Computed values

RuF adsorbed on Ru(0001) precovered with 23.6 B per nm², 1.02 nm² cell by rev-vdW-DF2 (remark: the layer has a lower arrangement that the search missed; the search may have missed a lower arrangement of the layer) -> shortest interfacial Ru–B bond, adsorbate Ru to surface B 2.06 Å, minimum Ru-Ru bond length between adsorbate and surface 2.62 Å, shortest interfacial F–B bond, adsorbate F to surface B 1.42 Å, r(Ru–F) within the adsorbate 2.33 Å